wurtzite GaN (P63mc), P on N's site next to interstitial H, charge 0, spin 1/2, about Cs symmetry, nucleus: N with 4 Ga at 1.94 to 1.96 Å, 4.93 Å from the atom with the most spin by HSE (remark: this charge is never the stable one) => isotropic ¹⁴N hfcc 14.2 MHz, b(¹⁴N) in A∥ = a + 2b 1.88 MHz, quadrupolar coupling constant C_Q for nitrogen-14 0.37 MHz, η_EFG 0.57, net spin within the atom's Voronoi cell 0.039 electrons, l = 0 projected spin population in the atom's PAW sphere 0.005 electrons